Calculated properties

We ran PET-OMAD-S (machine-learned potential) on a neutral Mg vacancy in MgRh2In (P4/mmm) (32-atom cell, from the pure elements) and found that its E$_{f}$ is 3.39 eV. When a neutral interstitial O atom (O$_{i}$) in Ag$_{2}$GaAl$_{6}$ (C2/m) (pure-element reservoirs, 27-atom supercell) is calculated with r2SCAN, the E$_{f}$ is -3.66 eV. When a neutral Pt-site vacancy (V$_{Pt}$) in Zr$_{3}$Ti$_{2}$Pt$_{3}$ (P6$_{3}$/mcm) (pure-element reservoirs, 32-atom supercell) is calculated with PET-MAD-S 1.6 (machine-learned potential), the E$_{f}$ is 4.04 eV. We ran PET-OMAD-S (machine-learned potential) on a neutral Ru antisite on the Cu site (Ru$_{Cu}$) in Ru$_{2}$PtCuAl$_{2}$ (Cmmm) (pure-element reservoirs, 24-atom supercell) and found that its E$_{f}$ is 0.37 eV. When a neutral Sc-site vacancy (V$_{Sc}$) in BaScP (P4/nmm) (pure-element reservoirs, 24-atom supercell) is calculated with MACE-MPA-0 (machine-learned potential), the E$_{f}$ is 1.15 eV. When a neutral Ge-site vacancy (V$_{Ge}$) (site 1 of 2) in Ge$_{2}$Si$_{3}$C$_{3}$ (Pm) (pure-element reservoirs, 32-atom supercell) is calculated with PET-OMAD-S (machine-learned potential), the E$_{f}$ is 0.05 eV. We ran OFR2 on a neutral Pd interstitial in Sr2Ca6IrPd (Fm-3m) (30-atom cell, from the pure elements) (remark: doubtful: it includes the strain energy of another functional's geometry) and found that its E$_{f}$ is -0.76 eV. We ran r2SCAN-L on a neutral Sn-site vacancy (V$_{Sn}$) (site 2 of 2) in Sn$_{2}$Si$_{6}$C$_{7}$Ge (Cm) (pure-element reservoirs, 32-atom supercell) (remark: doubtful: it includes the strain energy of another functional's geometry) and found that its E$_{f}$ is 3.40 eV. When a neutral Ag-site vacancy (V$_{Ag}$) (site 1 of 3) in Ag$_{5}$Al$_{3}$ (C2/m) (24-atom cell, Ag-rich growth conditions) is calculated with PET-OMat-S (machine-learned potential), the E$_{f}$ is 0.61 eV. We ran HSE06 on a neutral nitrogen monovacancy (site 2 of 5) in monoclinic Nb5WCN5 (Cm, No. 8) (36-atom cell, from the pure elements) (remark: doubtful: it includes the strain energy of another functional's geometry) and found that its E$_{f}$ is 3.05 eV. We ran MACE-MPA-0+D3(BJ) (machine-learned potential) on a neutral Y-on-Sc antisite in YScAlInN4 (P2/m) (32-atom cell, from the pure elements) and found that its E$_{f}$ is 0.95 eV. When a neutral interstitial N atom (N$_{i}$) in CaCr$_{2}$B$_{6}$ (Immm) (pure-element reservoirs, 27-atom supercell) is calculated with r2SCAN, the E$_{f}$ is 2.62 eV. We ran SevenNet-0 (machine-learned potential) on a neutral interstitial O atom (O$_{i}$) in ordered SnS$_{0.2}$Te$_{0.8}$ (C2/m) (pure-element reservoirs, 30-atom supercell) and found that its E$_{f}$ is -1.43 eV. When a neutral S vacancy in NiAsS (P213) (24-atom cell, from the pure elements) is calculated with LDA (remark: doubtful: it includes the strain energy of another functional's geometry), the E$_{f}$ is 2.56 eV. When a neutral Pd antisite on the Cu site (Pd$_{Cu}$) (site 3 of 4) in PdAu$_{2}$Cu$_{4}$Sn$_{5}$ (P3m1) (pure-element reservoirs, 36-atom supercell) is calculated with r2SCAN+SOC (remark: doubtful: it includes the strain energy of another functional's geometry), the E$_{f}$ is -0.42 eV. We ran HSE06 on a neutral Hf-site vacancy (V$_{Hf}$) (site 3 of 3) in Hf$_{5}$Ti$_{2}$C$_{7}$ (P$\bar{1}$) (pure-element reservoirs, 42-atom supercell) (remark: doubtful: it includes the strain energy of another functional's geometry) and found that its E$_{f}$ is 10.28 eV. We ran optB88-vdW on a neutral Au vacancy in Ba2SrAu (P4/mmm) (32-atom cell, from the pure elements) (remark: doubtful: it includes the strain energy of another functional's geometry) and found that its E$_{f}$ is 1.81 eV. When the neutral Ba self-interstitial (Ba$_{i}$) in Ba$_{2}$Pt$_{3}$Ga (Pmm2) (pure-element reservoirs, 24-atom supercell) is calculated with OFR2 (remark: doubtful: it includes the strain energy of another functional's geometry), the E$_{f}$ is 1.36 eV. When a neutral Sn-on-Si antisite (next to 4 Ge) in SnSi7C2Ge6 (Imm2) (32-atom cell, from the pure elements) is calculated with r2SCAN, the E$_{f}$ is 1.34 eV. We ran r2SCAN on a neutral interstitial N atom (N$_{i}$) in SrMg$_{3}$Ag$_{2}$ (P6/mmm) (pure-element reservoirs, 36-atom supercell) and found that its E$_{f}$ is -0.86 eV. When a neutral Zn-site vacancy (V$_{Zn}$) (site 2 of 5) in ordered Cd$_{0.125}$Zn$_{0.875}$Se$_{0.25}$Te$_{0.75}$ (Pmm2) (pure-element reservoirs, 32-atom supercell) is calculated with r2SCAN, the E$_{f}$ is 2.57 eV. We ran r2SCAN on a neutral Ge-site vacancy (V$_{Ge}$) (site 3 of 3) in Rh$_{5}$Ge$_{7}$ (I4mm) (36-atom cell, Ge-rich growth conditions) and found that its E$_{f}$ is 1.72 eV. We ran PET-OMat-S (machine-learned potential) on a neutral Rb-site vacancy (V$_{Rb}$) in RbLuO$_{2}$ (P6$_{3}$/mmc) (pure-element reservoirs, 32-atom supercell) and found that its E$_{f}$ is 1.83 eV. We ran rVV10 on a neutral Ga vacancy (site 3 of 5) in In3Ga5Se8 (P3m1) (64-atom cell, from the pure elements) and found that its E$_{f}$ is 2.12 eV.